Computed values

With DFT (PBE), we obtain for Sn₂Pt (I4/mmm) an average DOS within approximately ±0.2 eV of the Fermi level of 0.531 states/eV per atom and a mean Fermi speed of 8.483 10⁵ m/s.

Calculations on AlGaIn₂Sb₄ (P3m1) ((11-20)-plane biaxial strain: -3.6%) with PBE+D3(BJ) yield an average DOS within approximately ±0.2 eV of the Fermi level of 0.035 states/eV per atom, an E_strain of 22.93 meV atom⁻¹ and an average of the two in-plane principal stresses (tension taken as positive) of -2.998 GPa.

With LAK, we obtain for Sn₂Sc (Fd-3m) an average DOS within approximately ±0.2 eV of the Fermi level of 1.122 states/eV per atom.

Calculations on a sheet of Bi₃Se₄ with DFT (PBE) yield an average DOS within approximately ±0.2 eV of the Fermi level of 0.322 states/eV per atom.

With GFN1-xTB (tight binding), we obtain for PbSi₃C₂Ge₂ (Cmm2) (-2% axial strain in the [001] direction) an average DOS within approximately ±0.2 eV of the Fermi level of 0.269 states/eV per atom, an E_strain of 2.546 meV atom⁻¹ and an axial stress under uniaxial loading (tensile positive) of -2.162 GPa.

Calculations on Al₃PtRu₄Ti₂ (R3m) (-1.5% axial strain in the [0001] direction) with DFT (LDA) yield an average DOS within approximately ±0.2 eV of the Fermi level of 0.331 states/eV per atom, an E_strain of 3.038 meV atom⁻¹ and an axial stress under uniaxial loading (tensile positive) of -5.005 GPa.

With DFT (PBEsol), we obtain for AlGaIr₄Be₂ (R-3m) ((0001)-plane biaxial strain: -1.6%) an average DOS within approximately ±0.2 eV of the Fermi level of 0.261 states/eV per atom, an E_strain of 8.782 meV atom⁻¹ and an average of the two in-plane principal stresses (tension taken as positive) of -7.062 GPa.

With DFT (PBEsol), we obtain for Nb₂TaSrO₆ (Amm2) an average DOS within approximately ±0.2 eV of the Fermi level of 0.325 states/eV per atom.

With SCAN, we obtain for ZrHfCN (R3m) an average DOS within approximately ±0.2 eV of the Fermi level of 0.229 states/eV per atom and a mean Fermi speed of 8.784 10⁵ m/s.

Calculations on WN (P6₃mc) ((0001)-plane biaxial strain: +2%) with DFT (r2SCAN) yield an average DOS within approximately ±0.2 eV of the Fermi level of 0.717 states/eV per atom, a mean Fermi speed of 3.762 10⁵ m/s, an E_strain of 12.74 meV atom⁻¹ and an average of the two in-plane principal stresses (tension taken as positive) of 8.345 GPa.

Calculations on fluorite-type CoSi2 (Fm-3m) (-0.75% biaxial strain in the (110) plane) with vdW-DF2 yield an average DOS within approximately ±0.2 eV of the Fermi level of 0.392 states/eV per atom, a mean Fermi speed of 6.785 10⁵ m/s, an E_strain of 1.179 meV atom⁻¹ and an average of the two in-plane principal stresses (tension taken as positive) of -1.942 GPa.

Calculations on ordered Ta₀.₅Nb₀.₅N (C2/m) with RPBE yield an average DOS within approximately ±0.2 eV of the Fermi level of 0.318 states/eV per atom.

Calculations on PtNbS₂Se₂ (C2/m) with DFT (r2SCAN) yield an average DOS within approximately ±0.2 eV of the Fermi level of 0.567 states/eV per atom.

With AM05, we obtain for GeSi₃C₃Sn (P3m1) (+3% biaxial strain parallel to (0001), zero out-of-plane strain) an average DOS within approximately ±0.2 eV of the Fermi level of 0.117 states/eV per atom.

With optB88-vdW, we obtain for CdGeO₂I₂ (Pmm2) an average DOS within approximately ±0.2 eV of the Fermi level of 0.240 states/eV per atom.

Calculations on NbTiN₂ (P-6m2) with DFT (LDA) yield an average DOS within approximately ±0.2 eV of the Fermi level of 0.630 states/eV per atom, a mean Fermi speed of 2.456 10⁵ m/s and a largest on-site spin moment of 0.000 Bohr magnetons.

With PW91, we obtain for Ti₂ZrHfN₄ (Cmmm) an average DOS within approximately ±0.2 eV of the Fermi level of 0.436 states/eV per atom.

With DFT (PBE), we obtain for MnFeCo2 (P2/m) (remark: doubtful) an average DOS within approximately ±0.2 eV of the Fermi level of 0.903 states/eV per atom.

Calculations on ordered Si₀.₅Ge₀.₂₅Sn₀.₂₅ (P3m1) with DFT (r2SCAN) yield an average DOS within approximately ±0.2 eV of the Fermi level of 0.051 states/eV per atom.

With DFT (LDA), we obtain for InCuO₂ (P4mm) an average DOS within approximately ±0.2 eV of the Fermi level of 0.367 states/eV per atom and a mean Fermi speed of 4.891 10⁵ m/s.

Calculations on C54 TiSi₂ (at p = 12 GPa) with RPBE yield an average DOS within approximately ±0.2 eV of the Fermi level of 0.345 states/eV per atom.

Calculations on B2 AlRh (Pm-3m) with DFT (PBE) (remark: doubtful) yield an average DOS within approximately ±0.2 eV of the Fermi level of 0.279 states/eV per atom.

With DFT (PBE), we obtain for Be (P6₃/mmc) (at p = 16 GPa) an average DOS within approximately ±0.2 eV of the Fermi level of 0.054 states/eV per atom, a free-carrier plasma energy averaged over all directions of 5.879 eV, a bare in-plane plasma frequency ωp,ab of 6.307 eV, a c-axis Drude plasma frequency of 4.914 eV, a (ρλ)_avg over directions of 18.43 10⁻¹⁶ Ω m² and a product of resistivity and electron mean free path in the ab plane of 16.35 10⁻¹⁶ Ω m².

Calculations on BiInCs₂Cl₆ (P4/mmm) (shear strain of +3% between the [110] and [001] directions) with DFT (PBEsol) (remark: doubtful) yield an average DOS within approximately ±0.2 eV of the Fermi level of 0.164 states/eV per atom.

Calculations on NbP (F-43m) with revPBE yield an average DOS within approximately ±0.2 eV of the Fermi level of 1.109 states/eV per atom, a mean Fermi speed of 2.908 10⁵ m/s and a relative energy vs. the I41md polymorph of 921.5 meV atom⁻¹.

With DFT (LDA), we obtain for V2HfSi (Fm-3m) (remark: doubtful) an average DOS within approximately ±0.2 eV of the Fermi level of 0.983 states/eV per atom and a mean Fermi speed of 1.888 10⁵ m/s.

Calculations on Bi₄NiCr₃ (P-3m1) with LAK yield an average DOS within approximately ±0.2 eV of the Fermi level of 0.401 states/eV per atom, a spin polarization P close to the Fermi level of 54.49 % and a largest on-site spin moment of 3.708 Bohr magnetons.

Calculations on VMoS₄ (P-6m2) with rev-vdW-DF2 yield an average DOS within approximately ±0.2 eV of the Fermi level of 0.335 states/eV per atom, a spin polarization P close to the Fermi level of -34.17 % and a largest on-site spin moment of 0.672 Bohr magnetons.

With DFT (r2SCAN), we obtain for TiTaC (P3m1) an average DOS within approximately ±0.2 eV of the Fermi level of 0.883 states/eV per atom and a mean Fermi speed of 2.909 10⁵ m/s.

Calculations on NbTi₂CN₂ (Immm) with DFT (PBE) yield an average DOS within approximately ±0.2 eV of the Fermi level of 0.365 states/eV per atom.

With DFT (PBE), we obtain for a sheet of TiTe₂ an average DOS within approximately ±0.2 eV of the Fermi level of 0.475 states/eV per atom.

With DFT (LDA), we obtain for NiPtRh₂ (P3m1) an average DOS within approximately ±0.2 eV of the Fermi level of 1.953 states/eV per atom, a mean Fermi speed of 2.574 10⁵ m/s, a spin polarization P close to the Fermi level of -5.36 % and a largest on-site spin moment of 0.423 Bohr magnetons.